{"formula": "amorphous In-Ga-O with In:Ga = 1:1", "case": "O atom (bonded to 3 In and 1 Ga; 2.80 Å from the defect) at an O vacancy holding one H (charge -1; as H on metal; the missing O was bonded to 3 In and 1 Ga; nearest metals Ga at 1.5 Å, In at 2.4 Å, In at 2.4 Å, In at 2.5 Å and Ga at 3.6 Å)", "xc": "HSE06 on r2SCAN geometries", "remark": "such values missed their lab check; a learned potential made the glass; it may ionize in a larger cell; metals trap two of the electrons, and in HSE06 such forms are almost never as stable as charge +1", "quadrupole coupling C_Q of ¹⁷O [MHz]": -2.08}
{"formula": "amorphous In-Ga oxide (In:Ga = 1:5)", "case": "O atom (bonded to 3 Ga at 1.86 to 1.94 Å) (the higher in coupling of 2 such), defect-free, quenched sample 7", "xc": "LAK on r2SCAN geometries", "remark": "such values missed their lab check; a learned potential made the glass", "quadrupole coupling C_Q of ¹⁷O [MHz]": 5.01}
{"formula": "Y-O cleavage TS with OH⁻ in water, Y(OH)F(H2O)-OY(OH)2(H2O) cluster model of Y2O3", "case": "3 further explicit waters, etchant at 1 mol/L, hydrolysis; at this point: Y-O breaks", "xc": "B3LYP-D4/C-PCM", "magnitude of the imaginary frequency [cm-1]": 56}
{"formula": "amorphous In-Zn oxide (In:Zn = 1:3)", "case": "Zn atom (with a share of the trapped electrons; neighbours O at 1.98, 1.98 and 2.00 Å; nearest metal In at 2.82 Å; 3.89 Å from the defect) at interstitial H (charge -1; as a hydroxyl; nearest metals Zn at 2.4 Å, Zn at 2.7 Å, Zn at 2.7 Å, In at 2.8 Å and In at 2.9 Å)", "xc": "LAK ΔSCF on r2SCAN geometries", "remark": "not checked against measurements; a learned potential made the glass; it may ionize in a larger cell; metals trap two of the electrons, and in HSE06 such forms are almost never as stable as charge +1; includes a lasting rearrangement of the glass; without the cell's charged background, about 0.2 eV higher per unit of positive charge", "core-level Zn 2p binding-energy shift (relative to its element's mean in the defect-free film) [eV]": -0.32}
{"formula": "vitreous Ta3N5", "case": "reaction Ta-N + NH3 → Ta-NH2 + H-N of one molecule with one Ta-N bond, at one 2.2 Å bond picked for a low transition state and for a low product, with the attacked Ta bonded to 6 N, and the leaving N to 3 Ta at angles of 94° and 172° to the bond", "xc": "r2SCAN on r2SCAN+rVV10 geometries", "remark": "not checked against measurements; a learned potential made the glass; other bonds change too; the search is unsure in glasses with a metal", "energy of the molecule beside the bond before it reacts (relative to the free gas and the empty glass) [eV]": 0.90}
{"formula": "MFM capacitor at V = 0 (film: Pca21 ZrO2 (001), both electrodes: Mo (110))", "case": "8 cation planes thick, bcc Mo strained to fit the film, abrupt single-domain model, polarization counted from cubic fluorite, with 1/2 O removed and 1/2 F added for each outermost cation at its top interface, polarized toward the top interface", "xc": "LDA on r2SCAN+rVV10 geometries", "remark": "not checked against measurements", "shift of the top interface's electron barrier from the stoichiometric interface's [eV]": 0.21}
{"formula": "RuCp2 adsorbed on hydroxylated monoclinic ZrO2(-111), with 2.3 terminal OH, 2.3 bridging OH and 2.3 H2O per nm²", "case": "coverage 0.75 per nm², intact", "xc": "RPBE-D3//r2SCAN+rVV10", "remark": "not checked against measurements", "adsorption energy (negative if bound) [eV]": -0.81}
{"formula": "reaction Ni(acac)2(g) + 2 BH3(g) → Ni(s) + 2 BH2OC(CH3)(CHC(CH3)(O))(g) + H2(g)", "case": "acac: acetylacetonate", "xc": "optB88-vdW//rev-vdW-DF2", "remark": "this method missed its lab check, putting depositions too far uphill", "electronic reaction energy [eV]": -3.84, "reaction free energy with each gas at 1 bar (200 °C) [eV]": -3.67, "reaction free energy with each gas at 1 bar (300 °C) [eV]": -3.65, "reaction free energy with each gas at 1 bar (400 °C) [eV]": -3.63}